a (100)-oriented BaMnP surface (P4/nmm, tetragonal) (9.4-Å-thick slab) was studied in r2SCAN, where its total magnetic moment per atom equals 0.7 μ_B/atom.